First-principles data

formula	space group	method	result
As1 Co3	#225	r²SCAN	enthalpy of formation 0.07 eV per atom
K3H(CO3)	#167	derived from HSE06, and from the study of self-trapping (r2SCAN+rVV10, with the carrier's self-interaction removed), with any spin-orbit correction	calculated conduction band minimum relative to the small hole polaron level, with any spin-orbit correction to E_g 4.57 eV
Al8 O48 Rh1 Y23	#1	r²SCAN	total magnetic moment per atom 0.00 Bohr magnetons per atom
Hf1 Ir4 Sc2 Ti1	#71	r²SCAN	incompressibility 205 GPa
wurtzite beryllium selenide (21-30)	#186	r²SCAN	surface formation energy 0.51 J m-2
Cs4Li4Cu2Ga2Se5S3	C2	HSEsol	total magnetic moment per atom 0.00 Bohr magnetons per atom
As2 Ga1 Ru3	#19	r2SCAN+rVV10	ρ 9.91 g cm⁻³; energy relative to the most stable decomposition products 106 meV atom⁻¹; atomisation energy per atom 5.11 eV per atom; density of states at the Fermi energy 0.28 per eV per atom
Mg2V4B9	Cmcm	r²SCAN	enthalpy of formation -0.53 eV per atom